Computed values

Calculations on a vacancy of La in rhombohedral LaAlO3 (space group R-3c) (net spin 3 μB at charge 0 and 2 μB at charge -1) with DD-r2SCAN (remark: the spin is unsure; such values missed their lab check) yield an effective phonon energy (charge 0, along the 0/-1 configuration coordinate) of 29 meV, a relaxation energy (charge -1, from the geometry of charge 0) of 1.40 eV, a Huang Rhys factor (charge -1, from the geometry of charge 0) of 37, an effective phonon energy (charge -1, along the 0/-1 configuration coordinate) of 32 meV and an emission width at 0 K (electron capture at charge 0) of 0.57 eV.
With HSE06+rVV10 on r2SCAN+rVV10 geometries, we obtain for one Nb atom on free-standing monolayer 1H-MoS2 with Nb in place of one Mo (remark: the same calculation in r2SCAN+rVV10 missed its lab check) an energy relative to the free atom (at the transition state for passing through) of -1.74 eV and an energy relative to an adatom on the pristine sheet (at the transition state for passing through) of 0.95 eV.
With PBE0-D3(BJ) on r2SCAN+rVV10 geometries, we obtain for the reaction Se-Se + CH3OH → Se-OCH3 + H-Se of one molecule with one Se-Se bond in non-crystalline GeSe2 (at one 2.38 Å bond picked for a low transition state, with the attacked Se bonded to 1 Ge and 1 Se, and the leaving Se to 1 Ge and 1 Se at an angle of 96° to the bond) (remark: not checked against measurements; a learned potential made the glass; counted from a lower form of the glass) an energy of the molecule beside the bond before it reacts (relative to the free gas and the empty glass) of -0.66 eV.
Calculations on a parallel bilayer of WSi2N4 sliding from AbBcBbA BcCaCcB to AbBcBbA CaAbAaC stacking (+2% equibiaxial strain, bottom-up stacking notation, uppercase anions) with rev-vdW-DF2 (remark: not checked against measurements; this method probably binds layers somewhat too strongly) yield an interlayer binding energy of 23.42 meV/Å², a sliding barrier of 13.69 meV per unit cell and a sliding barrier per area of 1.796 meV/Å².